Computed values

GdAu4In [F-43m] | r²SCAN (remark: the magnetic order is undecided) | magnetic moment 0.00 μB/atom
CuMgGaO4 [Imma] | r²SCAN | magnetic moment 0.00 μB/atom